CuZnO3H3Cl (P2_1/m, #11); PBEsol; strongest hopping in the frontier d bands: 0.092 eV; spread of the frontier d orbitals' levels: 0.00 eV; width of the frontier d band: 0.69 eV; dimensions in which the strong hoppings join the ions: 1
Mn2Ge (P6_3/mmc, #194); r2SCAN; largest atomic moment: 3.69 μB; magnetisation: 0.00 T; size of the spin polarisation at Fermi level: 0.0 %; lead of parallel spins over the best other order: -58.1 meV per magnetic atom
FeAgCl5 (P2_1/m, #11); r2SCAN+rVV10 (remark: the magnetic order is undecided); net moment: 0.6 μB per atom
CuLiO2 (C2/m, #12); the RPA on formation and cohesion (on PBE's orbitals); formation energy by the RPA: -1.20 eV per atom; cohesive energy by the RPA: 3.59 eV per atom